* a-InGaZnO₄ (low density, 4.75 g/cc), O atom (bonded to 2 Ga and 1 Zn; 2.73 Å from the defect) at an O vacancy holding one H (charge -1; as H on metal; the missing O was bonded to 1 In, 2 Ga and 1 Zn; nearest metals Ga at 1.9 Å, Ga at 2.2 Å, In at 2.3 Å, Ga at 2.9 Å and Zn at 3.0 Å): HSE06 on r2SCAN geometries (remark: such values missed their lab check; a learned potential made the glass; metals trap two of the electrons, and in HSE06 such forms are almost never as stable as charge +1) oxygen-17 quadrupolar coupling C_Q 5.68 MHz